Calculated properties

Task: estimate the ωB97M-V//ωB97X-D3(BJ) result for the gas-phase dissociation Mo(NtBu)(NMe2)2 → Mo(NMe2)2 + NtBu (remark: not checked against measurements; a ground state's spin is unsure).
Answer: bond dissociation energy at 0 K 4.61 eV

Q: What does PBE0-D3(BJ)//ωB97X-D3(BJ) give for the dissociation of gaseous SnCl₃(NCO) into SnCl₃ and NCO (remark: not checked against measurements)?
A: The bond dissociation energy at 0 K is 3.40 eV.

Q: What does r²SCAN-D4//ωB97X-D3(BJ) give for the gas-phase dissociation RhCp(NH3) → Rh(NH3) + Cp (remark: not checked against measurements)?
A: The bond dissociation energy at 0 K is 3.51 eV.

Task: estimate the ωB97M-V//ωB97X-D3(BJ) result for the gas-phase dissociation SiMe3 → SiMe2 + CH3 (remark: not checked against measurements).
Answer: bond dissociation energy at 0 K 2.58 eV

Task: estimate the CCSD(T)//ωB97X-D3(BJ) result for the gas-phase dissociation MoSCl → MoS + Cl (remark: not checked against measurements; some of this molecule's thresholds have a large triples correction).
Answer: bond dissociation energy at 0 K 4.49 eV

Task: estimate the B2GP-PLYP-D3(BJ)//ωB97X-D3(BJ) result for the dissociation of gaseous Rh(CO)₂ into Rh(CO) and CO (remark: not checked against measurements).
Answer: bond dissociation energy at 0 K 1.61 eV

Task: estimate the CCSD(T)//ωB97X-D3(BJ) result for the dissociation of gaseous BH₃(NH₃) into BH₃ and NH₃ (remark: not checked against measurements).
Answer: bond dissociation energy at 0 K 1.13 eV

Q: What does r²SCAN-D4//ωB97X-D3(BJ) give for the gas-phase dissociation SiH3(tBu) → SiH2(tBu) + H (remark: not checked against measurements)?
A: The bond dissociation energy at 0 K is 3.74 eV.

Task: estimate the ωB97M-V//ωB97X-D3(BJ) result for the vapor-phase elimination of atomic O from TiO(OH) to give Ti(OH) (remark: not checked against measurements; a ground state's spin is unsure).
Answer: bond dissociation energy at 0 K 6.82 eV

Task: estimate the ωB97M-V//ωB97X-D3(BJ) result for the gas-phase dissociation CH2NHMe → CH2=NH + CH3 (parent molecule: methylaminomethyl radical) (remark: not checked against measurements).
Answer: bond dissociation energy at 0 K 0.89 eV

Task: estimate the r²SCAN-D4//ωB97X-D3(BJ) result for the gas-phase dissociation Hf(OiPr)3 → Hf(OiPr)2 + OiPr (remark: not checked against measurements).
Answer: bond dissociation energy at 0 K 5.26 eV

Task: estimate the r²SCAN-D4//ωB97X-D3(BJ) result for the gas-phase dissociation SeCl(NEtMe) → Se(NEtMe) + Cl (remark: not checked against measurements).
Answer: bond dissociation energy at 0 K 2.58 eV

Task: estimate the B2GP-PLYP-D3(BJ)//ωB97X-D3(BJ) result for the vapor-phase elimination of atomic Br from CrBr₄ to give CrBr₃ (remark: not checked against measurements; spin-contaminated).
Answer: bond dissociation energy at 0 K 2.34 eV

Task: estimate the B2GP-PLYP-D3(BJ)//ωB97X-D3(BJ) result for the vapor-phase elimination of atomic F from SnFBr₂ to give SnBr₂ (remark: not checked against measurements).
Answer: bond dissociation energy at 0 K 2.88 eV

Q: What does B2GP-PLYP-D3(BJ)//ωB97X-D3(BJ) give for the gas-phase dissociation C2HF3 → CHF=CF + F (parent molecule: trifluoroethylene) (remark: not checked against measurements)?
A: The bond dissociation energy at 0 K is 5.42 eV.

Task: estimate the CCSD(T)//ωB97X-D3(BJ) result for the gas-phase dissociation BH(NEtMe) → BH + NEtMe (remark: not checked against measurements).
Answer: bond dissociation energy at 0 K 4.51 eV

Q: What does B2GP-PLYP-D3(BJ)//ωB97X-D3(BJ) give for the gas-phase dissociation Ti(SMe)4 → Ti(SMe)3 + SMe (remark: not checked against measurements)?
A: The bond dissociation energy at 0 K is 3.40 eV.

Q: What does ωB97M-V//ωB97X-D3(BJ) give for the dissociation of gaseous Bi(NH₂)₃ into Bi(NH₂)₂ and NH₂ (remark: not checked against measurements)?
A: The bond dissociation energy at 0 K is 2.49 eV.

Task: estimate the r²SCAN-D4//ωB97X-D3(BJ) result for the gas-phase dissociation BMe2(OMe) → BMe2 + OCH3 (remark: not checked against measurements).
Answer: bond dissociation energy at 0 K 5.47 eV

Task: estimate the PBE0-D3(BJ)//ωB97X-D3(BJ) result for the vapor-phase elimination of atomic Cl from AsFCl to give AsF (remark: not checked against measurements).
Answer: bond dissociation energy at 0 K 3.35 eV

Q: What does CCSD(T)//ωB97X-D3(BJ) give for the gas-phase dissociation Ni(C2H4) → Ni + C2H4 (remark: not checked against measurements; some of this molecule's thresholds have a large triples correction)?
A: The bond dissociation energy at 0 K is 1.63 eV.

Q: What does PBE0-D3(BJ)//ωB97X-D3(BJ) give for the dissociation of gaseous Te(SiH₃)Cl into TeCl and SiH₃ (remark: not checked against measurements)?
A: The bond dissociation energy at 0 K is 2.50 eV.

Q: What does r²SCAN-D4//ωB97X-D3(BJ) give for the vapor-phase elimination of atomic H from PHF₂ to give PF₂ (remark: not checked against measurements)?
A: The bond dissociation energy at 0 K is 3.00 eV.

Task: estimate the CCSD(T)//ωB97X-D3(BJ) result for the dissociation of gaseous TeO(OH) into TeO and OH (remark: not checked against measurements).
Answer: bond dissociation energy at 0 K 2.78 eV